Simulation summary

1. Sc3AgIn2 (P-3m1), (10-10) surface, 8.5 Å film: LDA DOS near E_F (about ±0.2 eV) 1.113 states/eV per atom
2. Si3Ti5 (P6_3/mcm), Zn_Si defect, 1 of 18 replaced: PBEsol energy of substitution 2.01 eV
3. Al5Ga2Sb7 (R3m): PBEsol bulk modulus B_0 53 GPa
4. Pt7Rh5 (C2/m), Al_Pt defect (next to 6 Pt and 6 Rh), 1 of 21 replaced: r2SCAN a 11.64 Å, length of lattice vector b 3.862 Å, c lattice constant 8.699 Å, average of the 12 shortest interatomic distances from the doping site 2.701 Å, relative change in volume per atom -0.404 %
5. S6Sn2Ti (P-31m), Sb_Sn defect, dopant: Sb, 25%: r2SCAN+D3(BJ) DOS near E_F (about ±0.4 eV) 0.182 states/eV per atom
6. GaNbZr (I4/mmm), (100) surface plane, 7.6 Å slab: PBEsol workfunction 3.76 eV
7. C3NbTa2W (R3m), Ti_Nb defect, 1 of 4 replaced: r2SCAN DOS near E_F (about ±0.4 eV) 0.363 states/eV per atom
8. LaPd2Y (P4/mmm), V_La⁰ defect, 32-atom simulation cell: HSE06 DOS near E_F (about ±0.4 eV) 0.564 states/eV per atom